Calculated properties

[r2SCAN with half a core hole] amorphous In-Ga-Zn oxide (In:Ga:Zn = 2:1:1), hydroxyl's O at interstitial H (charge +1) (remark: such values missed their lab check; a learned potential made the glass; some sites aren't minima in HSE06; some sites include a lasting rearrangement of the glass): O K-edge XAS onset energy averaged over the 4 sites coordinated by 1 In, 1 Ga and 1 Zn (at a cross section of 0.25 Mb, broadened by 1 eV, aligned to the experimental ZnO peak) = 533.78 eV, O K-edge XANES onset at 0.25 Mb (mean of the 3 sites with 1 In and 2 Zn nearest neighbours, broadened by 1 eV, energy scale aligned to the measured ZnO peak) = 533.82 eV, O K-edge XAS centroid (528–548 eV, 1 eV broadening, calibrated to the measured ZnO peak, averaged over 33 sites) = 540.03 eV, O K-edge XANES centroid energy (min. of 33 sites, range 528–548 eV, broadening 1 eV, calibrated to the expt. ZnO peak) = 539.36 eV, highest O K-edge XAS centroid among 33 sites (528–548 eV window, 1 eV broadening, aligned to the experimental peak of ZnO) = 540.95 eV, site-to-site variation (1σ) in the O K-edge XAS centroid energy across 33 sites = 0.35 eV
[r2SCAN with half a core hole] non-crystalline In-Zn oxide of metal composition In:Zn = 1:3, O atom (neighbours Zn at 1.93 Å (which has 4 O), Zn at 1.93 Å (4 O), In at 2.02 Å (4 O)), melt-quench model no. 6, without defects, 1 eV smearing, energy calibration from the experimental ZnO peak position (remark: such values missed their lab check; a learned potential made the glass): onset energy of the oxygen K-edge NEXAFS spectrum at the 0.25 Mb level = 531.12 eV, center of mass of the O K-edge XAS spectrum between 528 and 548 eV = 538.70 eV, O K-edge XANES peak energy (peak 1 of 2) = 536.3 eV, hν at the 2nd of 2 O K-edge absorption maxima = 543.0 eV
[r2SCAN with half a core hole] amorphous InGaZnO4 with a low mass density of 5.53 g cm⁻³, O atom (neighbours Ga at 1.91 Å (which has 4 O), Zn at 1.98 Å (4 O), Zn at 2.12 Å (4 O), Zn at 2.13 Å (5 O); 2.46 Å from the defect) at an O vacancy (charge +2; the missing O was bonded to 1 In, 1 Ga and 2 Zn; nearest metals Zn at 1.5 Å, Ga at 2.3 Å, In at 2.4 Å, Ga at 3.2 Å and Zn at 3.3 Å), spectrum broadened by 1 eV, photon energies calibrated using the experimental ZnO peak (remark: such values missed their lab check; a learned potential made the glass): onset energy of the oxygen K-edge NEXAFS spectrum at the 0.25 Mb level = 531.95 eV, center of mass of the O K-edge XAS spectrum between 528 and 548 eV = 538.60 eV, O K-edge XANES peak energy (peak 1 of 2) = 536.1 eV, hν at the 2nd of 2 O K-edge absorption maxima = 538.7 eV
[LAK with a full core hole on r2SCAN geometries] amorphous In-Ga-Zn oxide (In:Ga:Zn = 1:2:1), O atom (neighbours Ga at 1.84 Å (which has 4 O), In at 2.02 Å (4 O), In at 2.32 Å (6 O)), defect-free, quenched sample 6, 1 eV broadening, energy scale calibrated to ZnO's measured peak (remark: such values missed their lab check; a learned potential made the glass): onset energy of the oxygen K-edge NEXAFS spectrum at the 0.25 Mb level = 531.48 eV, center of mass of the O K-edge XAS spectrum between 528 and 548 eV = 538.48 eV, O K-edge XANES peak energy (peak 1 of 4) = 532.9 eV, hν at the 2nd of 4 O K-edge absorption maxima = 535.6 eV, energy position of peak 3 of 4 in the O K-edge absorption spectrum = 537.5 eV, photon energy of the 4th of 4 absorption maxima at the oxygen K edge = 540.9 eV
[r2SCAN with half a core hole] amorphous In-Ga oxide (In:Ga = 2:1), O atom (neighbours Ga at 1.80 Å (which has 4 O), Ga at 1.82 Å (4 O), In at 2.20 Å (6 O); 2.54 Å from the defect) at an O vacancy (charge +2; the missing O was bonded to 1 In and 2 Ga; nearest metals Ga at 2.6 Å, In at 2.7 Å, In at 2.9 Å, Ga at 2.9 Å and Ga at 3.5 Å), 1 eV broadening, energy scale calibrated to ZnO's measured peak (remark: such values missed their lab check; a learned potential made the glass; includes a lasting rearrangement of the glass): onset energy of the oxygen K-edge NEXAFS spectrum at the 0.25 Mb level = 532.40 eV, center of mass of the O K-edge XAS spectrum between 528 and 548 eV = 539.24 eV, O K-edge XANES peak energy (peak 1 of 3) = 535.1 eV, hν at the 2nd of 3 O K-edge absorption maxima = 537.2 eV, energy position of peak 3 of 3 in the O K-edge absorption spectrum = 539.2 eV
[r2SCAN with a full core hole] amorphous mixed oxide of indium, gallium and zinc in the atomic proportions 1:3:6, random O atom, in the absence of defects (remark: such values missed their lab check; a learned potential made the glass): O K-edge XAS onset energy averaged over 64 sites (at a cross section of 0.25 Mb, broadened by 1 eV, aligned to the experimental ZnO peak) = 532.27 eV, O K-edge XANES onset energy (minimum across 64 sites, 0.25 Mb cross-section criterion, 1 eV broadening, energy scale aligned with the measured ZnO peak) = 531.07 eV, onset energy E_onset of the O K absorption edge at 0.25 Mb (largest of 64 site values, 1 eV broadening, calibrated against the measured ZnO peak) = 533.49 eV, standard deviation (1σ) of the O K-edge absorption onset over 64 sites = 0.44 eV, O K-edge XANES onset at 0.25 Mb (mean of the 8 sites with 2 Ga and 1 Zn nearest neighbours, broadened by 1 eV, energy scale aligned to the measured ZnO peak) = 532.61 eV, O K-edge XANES onset at 0.25 Mb (mean of the 3 sites with 2 Ga and 2 Zn nearest neighbours, broadened by 1 eV, energy scale aligned to the measured ZnO peak) = 533.10 eV
[r2SCAN with a full core hole] amorphous mixed oxide of indium, gallium and zinc in the atomic proportions 1:4:1, O atom (neighbours Ga at 1.86 Å (which has 5 O), Ga at 1.87 Å (5 O), Ga at 1.94 Å (5 O); 2.64 Å from the defect) at an O vacancy (charge 0; the missing O was bonded to 1 In, 1 Ga and 1 Zn; nearest metals In at 2.3 Å, Zn at 2.3 Å, Ga at 2.6 Å, Ga at 2.6 Å and Zn at 3.2 Å), spectrum broadened by 1 eV, photon energies calibrated using the experimental ZnO peak (remark: such values missed their lab check; a learned potential made the glass; it may ionize in a larger cell; includes a lasting rearrangement of the glass): onset energy of the oxygen K-edge NEXAFS spectrum at the 0.25 Mb level = 532.29 eV, center of mass of the O K-edge XAS spectrum between 528 and 548 eV = 539.63 eV, O K-edge XANES peak energy (peak 1 of 3) = 534.0 eV, hν at the 2nd of 3 O K-edge absorption maxima = 536.8 eV, energy position of peak 3 of 3 in the O K-edge absorption spectrum = 542.2 eV
[r2SCAN with half a core hole] glassy Ga2O3, O atom (neighbours Ga at 1.91 Å (which has 4 O), Ga at 1.93 Å (5 O), Ga at 2.24 Å (5 O), Ga at 2.27 Å (5 O); 1.55 Å from the defect) at an O vacancy (charge +2; the missing O was bonded to 3 Ga; nearest metals Ga at 1.7 Å, Ga at 2.0 Å, Ga at 2.8 Å, Ga at 3.3 Å and Ga at 3.3 Å), spectrum broadened by 1 eV, photon energies calibrated using the experimental ZnO peak (remark: such values missed their lab check; a learned potential made the glass; includes a lasting rearrangement of the glass): onset energy of the oxygen K-edge NEXAFS spectrum at the 0.25 Mb level = 532.33 eV, center of mass of the O K-edge XAS spectrum between 528 and 548 eV = 538.90 eV, O K-edge XANES peak energy (peak 1 of 2) = 533.6 eV, hν at the 2nd of 2 O K-edge absorption maxima = 540.3 eV
[r2SCAN with half a core hole] amorphous mixed oxide of indium, gallium and zinc in the atomic proportions 2:1:3, O atom (neighbours Ga at 1.82 Å (which has 4 O), Zn at 1.95 Å (5 O), Zn at 2.06 Å (4 O), In at 2.14 Å (6 O)), melt-quench model no. 5, without defects, 1 eV smearing, energy calibration from the experimental ZnO peak position (remark: such values missed their lab check; a learned potential made the glass): onset energy of the oxygen K-edge NEXAFS spectrum at the 0.25 Mb level = 532.72 eV, center of mass of the O K-edge XAS spectrum between 528 and 548 eV = 539.42 eV, O K-edge XANES peak energy (peak 1 of 2) = 538.3 eV, hν at the 2nd of 2 O K-edge absorption maxima = 541.8 eV
[r2SCAN with a full core hole] non-crystalline Ga-Zn oxide of metal composition Ga:Zn = 2:1, O atom (neighbours Ga at 1.86 Å (which has 5 O), Ga at 1.87 Å (4 O), Ga at 1.94 Å (4 O)), melt-quench model no. 3, without defects, 1 eV smearing, energy calibration from the experimental ZnO peak position (remark: such values missed their lab check; a learned potential made the glass): onset energy of the oxygen K-edge NEXAFS spectrum at the 0.25 Mb level = 532.88 eV, center of mass of the O K-edge XAS spectrum between 528 and 548 eV = 538.91 eV, O K-edge XANES peak energy (peak 1 of 3) = 535.0 eV, hν at the 2nd of 3 O K-edge absorption maxima = 538.4 eV, energy position of peak 3 of 3 in the O K-edge absorption spectrum = 546.1 eV
[r2SCAN with half a core hole] non-crystalline Ga-Zn oxide of metal composition Ga:Zn = 1:1, O atom (of a hydroxyl; neighbours Zn at 1.95 Å (which has 4 O), Zn at 1.95 Å (4 O), Zn at 2.35 Å (4 O); H at 0.970 Å; 0.97 Å from the defect) at interstitial H (charge +1; as a hydroxyl; nearest metals Zn at 2.3 Å, Zn at 2.4 Å, Zn at 2.5 Å, Zn at 2.8 Å and Zn at 3.2 Å), spectrum broadened by 1 eV, photon energies calibrated using the experimental ZnO peak (remark: such values missed their lab check; a learned potential made the glass): onset energy of the oxygen K-edge NEXAFS spectrum at the 0.25 Mb level = 534.21 eV, center of mass of the O K-edge XAS spectrum between 528 and 548 eV = 540.06 eV, O K-edge XANES peak energy (peak 1 of 3) = 537.3 eV, hν at the 2nd of 3 O K-edge absorption maxima = 544.3 eV, energy position of peak 3 of 3 in the O K-edge absorption spectrum = 547.1 eV
[r2SCAN with a full core hole] non-crystalline In-Ga oxide of metal composition In:Ga = 1:5, O atom (of those within 4 Å) whose 1s level changes most at an O vacancy (charge +2) (remark: such values missed their lab check; a learned potential made the glass; some sites aren't minima in HSE06; most sites include a lasting rearrangement of the glass): O K-edge XAS onset energy averaged over 38 sites (at a cross section of 0.25 Mb, broadened by 1 eV, aligned to the experimental ZnO peak) = 532.44 eV, O K-edge XANES onset energy (minimum across 38 sites, 0.25 Mb cross-section criterion, 1 eV broadening, energy scale aligned with the measured ZnO peak) = 529.95 eV, onset energy E_onset of the O K absorption edge at 0.25 Mb (largest of 38 site values, 1 eV broadening, calibrated against the measured ZnO peak) = 533.41 eV, standard deviation (1σ) of the O K-edge absorption onset over 38 sites = 0.61 eV, 4-site average of the K-shell photoabsorption threshold Eth of O in 2-fold Ga coordination (0.25 Mb crossing, 1 eV smearing, calibrated to the experimental ZnO peak position) = 531.58 eV, 20-site average of the K-shell photoabsorption threshold Eth of O in 3-fold Ga coordination (0.25 Mb crossing, 1 eV smearing, calibrated to the experimental ZnO peak position) = 532.73 eV
[r2SCAN with a full core hole] amorphous mixed oxide of indium, gallium and zinc in the atomic proportions 1:1:2, O atom (neighbours Ga at 1.79 Å (which has 4 O), Ga at 1.80 Å (4 O)), melt-quench model no. 7, without defects, 1 eV smearing, energy calibration from the experimental ZnO peak position (remark: such values missed their lab check; a learned potential made the glass): onset energy of the oxygen K-edge NEXAFS spectrum at the 0.25 Mb level = 531.75 eV, center of mass of the O K-edge XAS spectrum between 528 and 548 eV = 538.34 eV, O K-edge XANES peak energy (peak 1 of 2) = 534.6 eV, hν at the 2nd of 2 O K-edge absorption maxima = 544.3 eV
[r2SCAN with a full core hole] non-crystalline In-Zn oxide of metal composition In:Zn = 2:1, mean spectrum of 8 random O atoms, melt-quench model no. 3, without defects, 1 eV smearing, energy calibration from the experimental ZnO peak position (remark: such values missed their lab check; a learned potential made the glass): onset energy of the oxygen K-edge NEXAFS spectrum at the 0.25 Mb level = 531.60 eV, center of mass of the O K-edge XAS spectrum between 528 and 548 eV = 538.41 eV, energy position E_max of the only O K-edge XAS maximum = 533.3 eV
[LAK with a full core hole on r2SCAN geometries] non-crystalline Ga-Zn oxide of metal composition Ga:Zn = 5:1, O atom (of a hydroxyl; neighbours Ga at 1.90 Å (which has 4 O), Ga at 2.04 Å (5 O); H at 0.982 Å; 0.98 Å from the defect) at interstitial H (charge +1; as a hydroxyl; nearest metals Ga at 2.3 Å, Ga at 2.4 Å, Ga at 2.6 Å, Zn at 2.6 Å and Ga at 3.1 Å), spectrum broadened by 1 eV, photon energies calibrated using the experimental ZnO peak (remark: such values missed their lab check; a learned potential made the glass): onset energy of the oxygen K-edge NEXAFS spectrum at the 0.25 Mb level = 534.23 eV, center of mass of the O K-edge XAS spectrum between 528 and 548 eV = 539.64 eV, energy position E_max of the only O K-edge XAS maximum = 536.7 eV
[r2SCAN with a full core hole] amorphous mixed oxide of indium, gallium and zinc in the atomic proportions 1:3:2, hydroxyl's O at interstitial H (charge +1) (remark: such values missed their lab check; a learned potential made the glass; some sites include a lasting rearrangement of the glass): O K-edge XANES onset at 0.25 Mb (mean of the 3 sites with 1 Ga and 2 Zn nearest neighbours, broadened by 1 eV, energy scale aligned to the measured ZnO peak) = 534.12 eV, O K-edge XANES onset at 0.25 Mb (mean of the 6 sites with 1 In and 1 Ga nearest neighbours, broadened by 1 eV, energy scale aligned to the measured ZnO peak) = 533.54 eV, O K-edge XAS onset energy averaged over the 4 sites coordinated by 1 In, 1 Ga and 1 Zn (at a cross section of 0.25 Mb, broadened by 1 eV, aligned to the experimental ZnO peak) = 533.64 eV, O K-edge XANES onset at 0.25 Mb (mean of the 3 sites with 1 In and 1 Zn nearest neighbours, broadened by 1 eV, energy scale aligned to the measured ZnO peak) = 533.47 eV, O K-edge XANES onset at 0.25 Mb (mean of the 5 sites with 1 In and 2 Zn nearest neighbours, broadened by 1 eV, energy scale aligned to the measured ZnO peak) = 533.41 eV, O K-edge XAS centroid (528–548 eV, 1 eV broadening, calibrated to the measured ZnO peak, averaged over 35 sites) = 539.43 eV
[r2SCAN with half a core hole] amorphous mixed oxide of indium, gallium and zinc in the atomic proportions 5:1:3, O atom (neighbours Zn at 2.08 Å (which has 4 O), In at 2.17 Å (6 O), In at 2.18 Å (6 O), In at 2.29 Å (5 O)), melt-quench model no. 5, without defects, 1 eV smearing, energy calibration from the experimental ZnO peak position (remark: such values missed their lab check; a learned potential made the glass): onset energy of the oxygen K-edge NEXAFS spectrum at the 0.25 Mb level = 531.26 eV, center of mass of the O K-edge XAS spectrum between 528 and 548 eV = 538.32 eV, O K-edge XANES peak energy (peak 1 of 4) = 533.3 eV, hν at the 2nd of 4 O K-edge absorption maxima = 538.0 eV, energy position of peak 3 of 4 in the O K-edge absorption spectrum = 540.8 eV, photon energy of the 4th of 4 absorption maxima at the oxygen K edge = 544.6 eV
[r2SCAN with half a core hole] amorphous mixed oxide of indium, gallium and zinc in the atomic proportions 4:1:1, O atom (neighbours Ga at 1.86 Å (which has 5 O), Ga at 1.89 Å (5 O), In at 2.23 Å (6 O), In at 2.29 Å (6 O)), melt-quench model no. 1, without defects, 1 eV smearing, energy calibration from the experimental ZnO peak position (remark: such values missed their lab check; a learned potential made the glass): onset energy of the oxygen K-edge NEXAFS spectrum at the 0.25 Mb level = 533.01 eV, center of mass of the O K-edge XAS spectrum between 528 and 548 eV = 539.23 eV, O K-edge XANES peak energy (peak 1 of 3) = 535.2 eV, hν at the 2nd of 3 O K-edge absorption maxima = 538.6 eV, energy position of peak 3 of 3 in the O K-edge absorption spectrum = 540.2 eV
[r2SCAN with half a core hole] amorphous mixed oxide of indium, gallium and zinc in the atomic proportions 3:1:1, O atom (neighbours Ga at 1.82 Å (which has 4 O), Zn at 1.97 Å (4 O), In at 2.11 Å (5 O)), melt-quench model no. 7, without defects, 1 eV smearing, energy calibration from the experimental ZnO peak position (remark: such values missed their lab check; a learned potential made the glass): onset energy of the oxygen K-edge NEXAFS spectrum at the 0.25 Mb level = 531.93 eV, center of mass of the O K-edge XAS spectrum between 528 and 548 eV = 538.71 eV, O K-edge XANES peak energy (peak 1 of 2) = 536.1 eV, hν at the 2nd of 2 O K-edge absorption maxima = 540.7 eV
[r2SCAN with half a core hole] amorphous mixed oxide of indium, gallium and zinc in the atomic proportions 2:2:1, O atom (neighbours Ga at 1.87 Å (which has 4 O), Zn at 2.03 Å (4 O), In at 2.26 Å (6 O), In at 2.61 Å (6 O)), melt-quench model no. 8, without defects, 1 eV smearing, energy calibration from the experimental ZnO peak position (remark: such values missed their lab check; a learned potential made the glass): onset energy of the oxygen K-edge NEXAFS spectrum at the 0.25 Mb level = 531.86 eV, center of mass of the O K-edge XAS spectrum between 528 and 548 eV = 538.30 eV, O K-edge XANES peak energy (peak 1 of 2) = 534.0 eV, hν at the 2nd of 2 O K-edge absorption maxima = 537.7 eV
[r2SCAN with half a core hole] amorphous In-Ga-Zn oxide (In:Ga:Zn = 2:1:2), O atom (neighbours Ga at 1.89 Å (which has 5 O), Zn at 2.07 Å (3 O), Zn at 2.07 Å (4 O), Zn at 2.12 Å (5 O), Zn at 2.32 Å (4 O); 3.16 Å from the defect) at an O vacancy (charge 0; the missing O was bonded to 1 Ga and 3 Zn; nearest metals Zn at 1.2 Å, Ga at 1.9 Å, Zn at 2.3 Å, Zn at 2.6 Å and Zn at 3.6 Å), 1 eV broadening, energy scale calibrated to ZnO's measured peak (remark: such values missed their lab check; a learned potential made the glass): onset energy of the oxygen K-edge NEXAFS spectrum at the 0.25 Mb level = 532.48 eV, center of mass of the O K-edge XAS spectrum between 528 and 548 eV = 539.06 eV, O K-edge XANES peak energy (peak 1 of 2) = 534.8 eV, hν at the 2nd of 2 O K-edge absorption maxima = 540.8 eV
[r2SCAN with half a core hole] non-crystalline In-Zn oxide of metal composition In:Zn = 1:2, O atom (of a hydroxyl; neighbours Zn at 2.11 Å (which has 5 O), Zn at 2.13 Å (4 O), In at 2.32 Å (5 O); H at 0.989 Å; 0.99 Å from the defect) at interstitial H (charge +1; as a hydroxyl; nearest metals Zn at 2.4 Å, Zn at 2.5 Å, Zn at 2.6 Å, In at 2.7 Å and Zn at 3.0 Å), spectrum broadened by 1 eV, photon energies calibrated using the experimental ZnO peak (remark: such values missed their lab check; a learned potential made the glass): onset energy of the oxygen K-edge NEXAFS spectrum at the 0.25 Mb level = 533.34 eV, center of mass of the O K-edge XAS spectrum between 528 and 548 eV = 539.74 eV, energy position E_max of the only O K-edge XAS maximum = 539.2 eV
[r2SCAN with half a core hole] amorphous In-Ga-Zn oxide (In:Ga:Zn = 3:2:1), O atom (neighbours Ga at 1.82 Å (which has 4 O), Ga at 1.93 Å (4 O), In at 2.08 Å (5 O); 2.7 Å from the defect) at an O vacancy (charge +2; the missing O was bonded to 2 In and 1 Ga; nearest metals In at 2.0 Å, In at 2.4 Å, Ga at 2.6 Å, Ga at 3.0 Å and Ga at 3.4 Å), 1 eV broadening, energy scale calibrated to ZnO's measured peak (remark: such values missed their lab check; a learned potential made the glass): onset energy of the oxygen K-edge NEXAFS spectrum at the 0.25 Mb level = 532.63 eV, center of mass of the O K-edge XAS spectrum between 528 and 548 eV = 538.89 eV, O K-edge XANES peak energy (peak 1 of 2) = 535.0 eV, hν at the 2nd of 2 O K-edge absorption maxima = 536.9 eV